1. melt-quenched amorphous InGaZnO4 (quench rate 3 K/ps), Ga atom (neighbours O at 1.78, 1.83, 1.85 and 1.95 Å; nearest metal Ga at 3.00 Å; 3.45 Å from the defect) at interstitial H (charge +1; as a hydroxyl; nearest metals In at 2.6 Å, In at 2.6 Å, In at 2.6 Å, Zn at 2.7 Å and Zn at 3.0 Å): LAK on r2SCAN geometries (remark: such values missed their lab check; a learned potential made the glass; the sign means little, as η is near 1) nuclear quadrupole coupling constant C_Q of ⁷¹Ga -30.3 MHz, ηQ 0.95